First-principles data

compound & space group & functional & hole conductivity effective mass (directional harmonic mean) [m₀] \\
\hline
ordered Sn0.25Si0.75O2 & P2/m, No. 10 & GGA-PBE & 1.384 \\